DFT results

r²SCAN+rVV10 run on R-3m PtCoO2(11-20) on Fm-3m PbTe(100) finished: shortest distance across = 2.43 Å, interface dipole = 0.710 eV
r²SCAN+rVV10 run on tetragonal HfO2 (101)/tetragonal ZrO2 (101) junction finished: work of separation = 3.09 J/m², shortest distance across = 2.06 Å, interface dipole = 0.108 eV
r²SCAN+rVV10 run on ScN (100)/ZnF2 (100) junction finished: work of separation = 1.33 J/m², shortest distance across = 2.02 Å, interface dipole = -1.19 eV
r²SCAN+rVV10 run on P63/mmc Mg(0001) on P63/mmc Co(10-10), fit 4 finished: work of separation = 2.58 J/m², shortest distance across = 2.50 Å, contact potential = -1.02 eV
r²SCAN+rVV10 with HSE06 band edges run on antimonene on HgI2 finished: electron barrier from the lower sheet into the upper = 0.367 eV
DFT (r2SCAN) run on Zr2Ga3 (1 1 1) surface in Fdd2, no. 43 finished: surface energy = 1.77 J/m2
r²SCAN+rVV10 run on Mo2C (010)/YRh2 (111) junction finished: work of separation = 3.96 J/m², shortest distance across = 2.08 Å, contact potential = 0.648 eV
r²SCAN+rVV10 run on AlAs (110)/SrTiO3 (110) junction finished: work of separation = 1.67 J/m², shortest distance across = 1.82 Å, interface dipole = 1.64 eV
r²SCAN+rVV10 run on LaYO3 (001)/DyNiSb (110) junction finished: work of separation = 1.96 J/m², shortest distance across = 2.12 Å, interface dipole = -1.06 eV
r²SCAN+rVV10 run on SrSn (010)/MoSe2 (0001) junction (remark: this method failed a lab check: work of separation) finished: work of separation = 0.728 J/m²
r²SCAN+rVV10 run on tetragonal TaRu finished: work of adhesion to MgO(001) by r2SCAN+rVV10 = 2.51 J/m², wetting ratio with MgO(001) by r2SCAN+rVV10 = 0.37
r²SCAN+rVV10 with HSE06 band edges run on AlGaAs2 (100) [zincblende (110)]/CrN (100) heterojunction finished: valence offset (film less substrate) = 0.594 eV, conduction offset (film less substrate) = 0.725 eV
r²SCAN+rVV10 with HSE06 band edges run on HfPdSn (110)/ZrSiO4 (100) heterojunction, lattice match 3 finished: valence offset (film less substrate) = 4.59 eV, conduction offset (film less substrate) = -1.32 eV
r²SCAN+rVV10 with HSE06 band edges run on Pbam Bi2Al4O9(100) on Fm-3m GeTe(110) finished: valence offset (film less substrate) = -2.68 eV, conduction offset (film less substrate) = 0.898 eV
r²SCAN+rVV10 run on Pnma GeS(100) on Pbcn AlTaO4(001) finished: work of separation = 0.341 J/m², shortest distance across = 2.92 Å, interface dipole = 0.0631 eV
r²SCAN+rVV10 run on Ho (10-10)/Mg3BN3 (10-10) junction finished: shortest distance across = 2.40 Å, interface dipole = 1.18 eV